{"compound": "ordered Hf0.5Zr0.5O2", "space_group": "Pc", "system": "defect pair of a H interstitial defect and Ta substituting for Hf (H_{i}–Ta_{Hf}), polar orthorhombic phase, Hf and Zr in alternate (001) planes, charge -1, spin 1/2, about C1 symmetry, nucleus: O with 1 Ta at 2.05 Å, 2 Zr at 2.05 to 2.13 Å and 1 H at 2.28 Å, 2.05 Å from the atom with the most spin", "method": "DD-PBE0 on HSE06 geometries", "isotropic part of the ¹⁷O hyperfine tensor [MHz]": -1.74, "A_dip(¹⁷O) (A∥ = A_iso + 2A_dip) [MHz]": -5.58, "CQ(¹⁷O) [MHz]": 2.56, "net unpaired spin inside the atomic Voronoi polyhedron [electrons]": 0.052}
{"compound": "CH3CH2CH* → CH3CH2C* + H* on Rh(100)", "method": "optB88-vdW//rev-vdW-DF2", "remark": "not checked against measurements", "energy of reaction with all species adsorbed separately [eV]": -0.76}
{"compound": "β-trisilicon tetranitride", "space_group": "P6_3/m", "system": "Ag substituting for Si (AgSi), charge +1, spin 2, about Cs symmetry, nucleus: N with 2 Si at 1.71 Å and 1 Ag at 2.05 Å, 3.08 Å from the atom with the most spin", "method": "PBEsol on HSE06 geometries", "remark": "the ground state is unsure", "isotropic ¹⁴N hfcc [MHz]": 6.18, "¹⁴N anisotropic hyperfine constant b (A∥ = a + 2b) [MHz]": 3.95, "CQ(¹⁴N) [MHz]": 2.01, "net unpaired spin inside the atomic Voronoi polyhedron [electrons]": 0.445}
{"compound": "AlTa2C", "space_group": "P6_3/mmc", "system": "Mn interstitial defect (Mn_{i})", "method": "optB86b-vdW on r2SCAN geometries", "μ(Mn) [μB]": 1.59}
{"compound": "TiSi2", "space_group": "Cmcm", "system": "interstitial N next to a vacancy of Si, vacancy on the 4c Si site whose nearest neighbor is Si at 2.38 Å", "method": "PBEsol + defect scattering theory", "remark": "not checked against measurements", "Δρ0,avg/c in the dilute limit [μΩ cm per at.%]": 39.4}
{"compound": "α-cristobalite SiO2(101) with a single-silanol surface concentration of 4.9 × 10¹⁴ cm⁻²", "system": "reaction O-BMe2* + NH3 → O-BMe(NH2)* + CH4 (co-reactant's ligand exchange; following O-H* + BMe3 → O-BMe2* + CH4; the grafted B is bonded to one O of the surface), 1.63 nm² cell", "method": "transition-state theory on HSE06-D3(BJ)//r2SCAN+rVV10", "remark": "r2SCAN+rVV10 missed its lab check on barriers", "log_10 r for barrier crossing from the gas phase (r in s⁻¹ per unoccupied site, p = 1 Torr, T = 100 °C)": -9.2, "log_10 r for barrier crossing from the gas phase (r in s⁻¹ per unoccupied site, p = 1 Torr, T = 200 °C)": -7.4, "log_10 r for barrier crossing from the gas phase (r in s⁻¹ per unoccupied site, p = 1 Torr, T = 300 °C)": -6.3, "log_10 r for barrier crossing from the gas phase (r in s⁻¹ per unoccupied site, p = 1 Torr, T = 400 °C)": -5.4, "log10(kf/s⁻¹) at 100 °C starting from the adsorbed pre-reaction complex": -9.1, "log10(kf/s⁻¹) at 200 °C starting from the adsorbed pre-reaction complex": -4.8}
{"compound": "Si(110) with a single hydrogen atom chemisorbed on each first-layer silicon atom", "system": "etch step Br2(g) → Br (held as an anion, near the surface but with no covalent bond to it) + Br (on the site's own Si and its neighbour Si), with the surface's Si-Si (the named bond) parted (the first reaction of Br2 near the Si-Si chain bond of (*Si)(*SiH)SiBr2; once the site has reacted with 1 HBr), 1.25 nm² cell", "method": "r2SCAN+rVV10", "dipole change Δμ per cell along the outward surface normal (TS minus starting surface) [e Å]": -0.38, "dipole change Δμ per cell along the outward surface normal (adsorbed-product state minus starting surface) [e Å]": -0.59}
{"compound": "amorphous In-Ga-Zn oxide (In:Ga:Zn = 3:1:2)", "system": "In atom (neighbours O at 2.14, 2.17, 2.18, 2.24 and 2.27 Å; H at 1.93 Å; nearest metal Zn at 3.19 Å; 1.93 Å from the defect) at an O vacancy with one H 2.2 Å away (charge 0; as H on metal; the missing O was bonded to 2 In and 1 Ga; the metals nearest to the vacant site are Ga at 1.7 Å, In at 2.0 Å, In at 2.4 Å, Ga at 3.4 Å and Zn at 3.5 Å)", "method": "LAK on r2SCAN geometries", "remark": "a learned potential made the glass; this form is never the stable one in HSE06", "atomic s spin population ρs in the PAW sphere [electrons]": 0.009, "l = 1 projected spin population in the atom's PAW augmentation sphere [electrons]": 0.013, "d-orbital spin population in the atom's PAW sphere [electrons]": 0.005}
{"compound": "monoclinic HfO2", "space_group": "P21/c", "system": "Lu on Hf's site next to S on O's site, charge +3, at a 3-fold site of O, C1 symmetry, local vibrational mode: the 2nd highest of 2, mainly a stretch of O-S", "method": "r2SCAN", "remark": "may lie within the host's longitudinal optical band", "fraction of the mode's kinetic energy on one O atom 1.60 Å from the defect S atom": 0.59, "KE(defect S)/KE(mode)": 0.28, "fraction of the mode's kinetic energy on one O atom 1.57 Å from the defect S atom": 0.04}
{"compound": "antipolar orthorhombic (Pbca) HfO2 doped with 6.25 cat.% Ag, charge-compensated by oxygen vacancies on 4.69% of the O sites", "system": "stress-free, one quasi-random Hf30Ag2O61 cell", "method": "r2SCAN", "remark": "not checked against measurements", "ΔE vs. Pca2_1 [meV per formula unit]": -12.1}
{"compound": "amorphous-phase Ga2O3", "system": "O atom (bonded to 3 Ga; 3.55 Å from the defect) at interstitial H (charge -1; as a hydroxyl; nearest metals Ga at 2.4 Å, Ga at 2.5 Å, Ga at 2.6 Å, Ga at 2.6 Å and Ga at 2.9 Å)", "method": "HSE06 on r2SCAN geometries", "remark": "such values missed their lab check; a learned potential made the glass; metals trap two of the electrons; includes a lasting rearrangement of the glass", "¹⁷O quadrupolar coupling constant C_Q [MHz]": 4.88}
{"compound": "single aluminum vacancy near the interface of fully strained Al0.5Ga0.5N on (0001)-oriented GaN", "system": "1.6 Å into the Al0.5Ga0.5N from interface 1, the Ga face, (0001), of GaN against Al0.5Ga0.5N, at a site bonded to 4 N", "method": "r2SCAN", "remark": "one site in one model; the defect moves or rebonds away from this site; the same calculation in HSE06 missed its lab check", "+3/0 trap level above the GaN valence band edge [eV]": 0.11}